Calculated properties

Formula & Space group & Method & Result \\
\hline
vacancy-ordered double perovskite Cs$_2$PdBr$_6$ & No. 225 & r²SCAN+rVV10 & field gradient Vzz at Br 56.23 10²¹ V/m²; asymmetry η of the gradient at Br 0.00; quadrupole resonance frequency of ⁷⁹Br 209.87 MHz; quadrupole coupling of ⁷⁹Br 419.73 MHz \\
Cs7RbTe2S10 & P1 & r²SCAN+rVV10 & volume 34 Å³ per atom \\